Sn substituting for Pb (6-fold site) in Pb3O4 [P42/mbc] (1 in 12) was studied in HSE06@PBE, where its theoretical widest band gap in the vicinity of the Fermi level equals 2.094 eV and its theoretical gap between the highest occupied and lowest unoccupied levels equals 2.094 eV. Experiment gives Pb3O4 (P42/mbc) a band gap of 2.1 eV (n-type).
Within PBE0, Li$_{4}$Co$_{3}$OF$_{8}$ [Cm] is found to have a theoretical widest band gap in the vicinity of the Fermi level of 4.430 eV, a theoretical gap between the highest occupied and lowest unoccupied levels of 4.430 eV and a maximum spin magnetic moment on a single atom of 2.659 Bohr magnetons.